First-principles data

formula & space group & case & expt. & functional & remark & result \\
\hline
Mg2CdHgTe4 & Cm & +2% biaxial strain in the (010) plane, other dimensions held & - & PBE & - & directional harmonic mean hole mass ⟨1/m$_{h}$*⟩⁻¹ 0.212 m₀; elastic strain energy 6.394 meV atom⁻¹; mean in-plane stress σ$_{∥}$ (positive = tensile) 1.437 GPa \\
ScInAlN3 & Cm & - & - & RPBE & doubtful & directional harmonic mean hole mass ⟨1/m$_{h}$*⟩⁻¹ 1.312 m₀ \\
monoclinic Co$_{3}$F$_{8}$Zn & P2/m & - & - & PBEsol & doubtful: the gap is so narrow that the bands may be inverted & directional harmonic mean hole mass ⟨1/m$_{h}$*⟩⁻¹ 5.947 m₀ \\
orthorhombic GeO$_{8}$Sn$_{3}$ & Immm & biaxial ε$_{∥}$ = +1%, (100) plane & - & TPSS & - & directional harmonic mean hole mass ⟨1/m$_{h}$*⟩⁻¹ 1.404 m₀ \\
trigonal Bi$_{2}$GeS$_{7}$Sb$_{2}$ & P3m1 & - & - & LDA & - & directional harmonic mean hole mass ⟨1/m$_{h}$*⟩⁻¹ 0.390 m₀ \\
monoclinic lithium sulfate & - & - & - & PBEsol & doubtful & directional harmonic mean hole mass ⟨1/m$_{h}$*⟩⁻¹ 6.401 m₀ \\
orthorhombic MgO$_{6}$Si$_{2}$Zn & Pmc2$_{1}$ & fixed MgZnGe$_{2}$O$_{6}$ cell & - & LDA & - & directional harmonic mean hole mass ⟨1/m$_{h}$*⟩⁻¹ 5.001 m₀ \\
rhombohedral ClHNa$_{2}$ & R-3m & - & - & revTPSS & - & directional harmonic mean hole mass ⟨1/m$_{h}$*⟩⁻¹ 2.362 m₀ \\
monoclinic Bi$_{4}$Pb$_{7}$Se$_{13}$ & C2/m & -1% uniaxial strain parallel to [100] & - & PBEsol & - & directional harmonic mean hole mass ⟨1/m$_{h}$*⟩⁻¹ 0.903 m₀; elastic strain energy 0.366 meV atom⁻¹; σ (uniaxial, tension positive) -0.404 GPa \\
SnSi4C5 & P3m1 & - & - & LDA & - & directional harmonic mean hole mass ⟨1/m$_{h}$*⟩⁻¹ 0.606 m₀ \\
CuCl & - & sheet & - & PBEsol & doubtful & directional harmonic mean hole mass ⟨1/m$_{h}$*⟩⁻¹ 3.197 m₀ \\
tetragonal InN$_{2}$Sc & P4/mmm & +1% uniaxial strain parallel to [110] & - & LAK & doubtful & directional harmonic mean hole mass ⟨1/m$_{h}$*⟩⁻¹ 0.621 m₀ \\
WZ gallium arsenide & - & uniaxial [11-20] strain of -2.25%, laterally clamped & unstrained GaAs (F-43m): hole mass 0.45 m_e (valence band mass) & LDA & - & directional harmonic mean hole mass ⟨1/m$_{h}$*⟩⁻¹ 0.090 m₀; elastic strain energy 5.222 meV atom⁻¹; σ (uniaxial, tension positive) -3.354 GPa \\
cubic AlB$_{3}$P$_{4}$ & P-43m & +3% uniaxial strain parallel to [111] & - & PBE & - & directional harmonic mean hole mass ⟨1/m$_{h}$*⟩⁻¹ 0.305 m₀ \\
Ba2PbZr3O9 & P4/mmm & at 5 GPa & - & PBE & doubtful & directional harmonic mean hole mass ⟨1/m$_{h}$*⟩⁻¹ 1.644 m₀ \\
rhombohedral O$_{6}$Tl$_{6}$W & R-3 & - & - & PBE & - & directional harmonic mean hole mass ⟨1/m$_{h}$*⟩⁻¹ 0.623 m₀ \\
orthorhombic AsGa$_{4}$P$_{3}$ & Amm2 & pressure: 1.5 GPa & - & PBE & - & directional harmonic mean hole mass ⟨1/m$_{h}$*⟩⁻¹ 0.172 m₀ \\
tetragonal F$_{4}$FeLi & I4$_{1}$/amd & pressure: 7.5 GPa & - & PBE & not the ground state; doubtful & directional harmonic mean hole mass ⟨1/m$_{h}$*⟩⁻¹ 2.323 m₀ \\
GeSiO4 & P21 & +1.6% uniaxial strain along [001] & - & PBEsol & doubtful & directional harmonic mean hole mass ⟨1/m$_{h}$*⟩⁻¹ 2.774 m₀ \\
tetragonal Ca$_{2}$O$_{6}$SbTa & I4/m & - & - & LDA & - & directional harmonic mean hole mass ⟨1/m$_{h}$*⟩⁻¹ 0.351 m₀ \\
orthorhombic CaF$_{7}$HSr$_{3}$ & Amm2 & - & - & revPBE+D3(BJ) & doubtful & directional harmonic mean hole mass ⟨1/m$_{h}$*⟩⁻¹ 5.646 m₀ \\
trigonal PtS$_{4}$Sn & P3m1 & - & - & PBE+D3(BJ) & doubtful & directional harmonic mean hole mass ⟨1/m$_{h}$*⟩⁻¹ 1.299 m₀ \\
monoclinic GeLa$_{2}$O$_{7}$Si & Cm & - & - & WC & doubtful & directional harmonic mean hole mass ⟨1/m$_{h}$*⟩⁻¹ 1.465 m₀ \\
trigonal In$_{4}$S$_{3}$Se & P-3m1 & biaxial ε$_{∥}$ = +2%, (0001) plane & - & GLLB-SC & - & directional harmonic mean hole mass ⟨1/m$_{h}$*⟩⁻¹ 0.283 m₀ \\